At the PET-OMAD-S (machine-learned potential) level, the (110) surface of Sc2ZnGa (Fm-3m) (9.3 Å film) shows an E_surf of 1.36 J m⁻².